{"compound": "amorphous Ga-Zn oxide (Ga:Zn = 2:1)", "system": "O atom (neighbours Ga at 1.86 Å (which has 4 O), Ga at 1.92 Å (5 O), Zn at 1.97 Å (5 O), Zn at 2.16 Å (3 O); 3.04 Å from the defect) at an O vacancy with one H 2.0 Å away (charge -1; as H on metal; the missing O was bonded to 2 Ga and 2 Zn; the metals nearest to the vacant site are Ga at 1.5 Å, Zn at 1.6 Å, Ga at 2.0 Å, Zn at 2.7 Å and Zn at 2.8 Å)", "method": "r2SCAN meta-GGA", "remark": "such values missed their lab check; a learned potential made the glass; metals trap two of the electrons; the sign means little, as η is near 1", "quadrupole coupling C_Q of ¹⁷O [MHz]": 2.28, "field-gradient asymmetry η": 0.96}
{"compound": "amorphous 2:3:1 indium-gallium-zinc oxide", "system": "O atom (bonded to 1 In and 2 Ga; 2.35 Å from the defect) at interstitial H (charge -1; as H on metal; nearest metals Ga at 1.6 Å, Ga at 2.3 Å, Ga at 2.5 Å, Ga at 2.7 Å and Ga at 3.0 Å)", "method": "HSE06 on r2SCAN geometries", "remark": "such values missed their lab check; a learned potential made the glass; usually not the lowest form at this charge", "quadrupole coupling C_Q of ¹⁷O [MHz]": 6.51}
{"compound": "amorphous In-Ga oxide (In:Ga = 2:1)", "system": "O atom (bonded to 2 In and 1 Ga; to 3 In and 1 Ga without the defect; 3.06 Å from the defect) at an O vacancy with one H 2.6 Å away (charge -1; as H on metal; the missing O was bonded to 2 In and 1 Ga; the metals nearest to the vacant site are In at 1.4 Å, In at 1.9 Å, Ga at 2.2 Å, In at 3.4 Å and In at 3.4 Å)", "method": "LAK on r2SCAN geometries", "remark": "such values missed their lab check; a learned potential made the glass; metals trap two of the electrons, and in HSE06 such forms are almost never as stable as charge +1; the sign means little, as η is near 1", "quadrupole coupling C_Q of ¹⁷O [MHz]": 4.40}
{"compound": "amorphous In-Ga-Zn oxide (In:Ga:Zn = 3:1:1)", "system": "O atom (bonded to 4 In; 3.26 Å from the defect) at an O vacancy holding two H (charge +2; as one H on metal and a hydroxyl; the missing O was bonded to 4 In; nearest metals In at 2.1 Å, In at 2.5 Å, In at 2.6 Å, In at 3.1 Å and In at 3.7 Å)", "method": "HSE06 on r2SCAN geometries", "remark": "such values missed their lab check; a learned potential made the glass; the sign means little, as η is near 1", "quadrupole coupling C_Q of ¹⁷O [MHz]": 1.81}